DFT results

Q: What does revPBE give for NaCl-type holmium monosulfide?
A: The magnetization M is 1.74 μB/atom.

Q: What does GGA-PBEsol give for HZO (100) in I-4m2 (8.0 Å slab) (remark: doubtful: it includes the strain energy of another functional's geometry)?
A: The surface energy γ is 1.01 J/m^2.

Q: What does GGA-PBEsol give for Hf2ZrCN2 (10-10) in P-3m1 (11.3 Å slab)?
A: The electronic DOS in a window of about ±0.2 eV centered on the Fermi energy is 0.280 states/eV per atom.

Q: What does SevenNet-l3i5 (machine-learned potential) give for a sheet of Hf2Zr2TeSe3S4?
A: The mixing energy relative to isostructural Hf2Zr2Se3S5 and Hf2Zr2Te5Se3 sheets is -5.825 meV atom⁻¹.

Task: estimate the HSE03 result for PbSnSe2 in R-3m.
Answer: calculated maximum gap around the Fermi energy 0.246 eV and calculated E_LUMO − E_HOMO 0.246 eV

Q: What does PET-OMAD-S (machine-learned potential) give for neutral V_{Al} in Ru3RhAl4 in Im-3m (relative to the pure elements, supercell of 32 atoms)?
A: The E_f is 4.51 eV.

Q: What does LDA give for Sb substituting for Ti in a sheet of TiS2 (1 in 12)?
A: The lattice parameter a is 3.357 Å, the thickness between the outermost atoms is 2.854 Å, the average distance from the dopant site to its 6 nearest neighbors is 2.517 Å and the per-atom area change ΔA/A_0 is 2.539 %.

Q: What does GGA-PBE give for Zr2PdZn (110) in P4/mmm (4.8 Å slab)?
A: The electronic DOS in a window of about ±0.2 eV centered on the Fermi energy is 1.514 states/eV per atom.

Q: What does HSEsol give for CdHg2SeTe2 in P3m1?
A: The calculated E_LUMO − E_HOMO is 0.040 eV.

Q: What does PBE+D3(BJ) give for Sb substituting for S (site 1 of 2) in MoSeS in P-3m1 (1 in 12)?
A: The ΔE_sub is 2.30 eV.

Task: estimate the PBEsol+D3(BJ)+SOC result for a sheet of BiSbSeTe2 in R3m (3-layer slab) (remark: doubtful).
Answer: vacuum work function 4.94 eV

Task: estimate the GGA-PBEsol result for CoNiCu2Al6 in P3m1.
Answer: lowest optical-branch frequency at the BZ center (negative for an imaginary mode) 102.9 cm-1

Q: What does LDA give for a sheet of NbW3S8 in Cm (2-layer slab)?
A: The vacuum work function is 6.14 eV.

Q: What does GFN1-xTB (tight binding) give for a neutral C-on-Si antisite (next to 2 C) in Si4CGe3 in Amm2 (32-atom cell)?
A: The electronic DOS in a window of about ±0.4 eV centered on the Fermi energy is 0.350 states/eV per atom.

Task: estimate the PET-OMat-S (machine-learned potential) result for the (010) surface of Sn2STe in Cm (4.3 Å film).
Answer: surface energy γ 0.12 J/m^2

Task: estimate the GGA-PBEsol result for Mg4ZnO5 (110) in I4/m (18.9 Å slab).
Answer: ionisation energy 4.77 eV